First-principles data

sellaite (magnesium fluoride) / r2SCAN meta-GGA / closest Mg–F contact distance: 1.98 Å